DFT results

CrIrTe in Cmcm by DFT-LDA → E_form -0.23 eV/atom
YIn2AlAs4 in I4/mmm by PET-MAD-S 1.6 (machine-learned potential) → lowest zone-center optical phonon frequency (negative if imaginary) -149.7 cm-1
YMn3Al3GaO12 in R-3, parallel spin alignment by r2SCAN meta-GGA → magnetic moment per atom 0.60 μB per atom
ordered Hf0.8Zr0.2Mn in P4/mmm, antiferromagnetic order between adjacent (100) planes by GGA-PBEsol → ρ_calc 11.81 g/cm3, mean nearest-neighbour distance 2.699 Å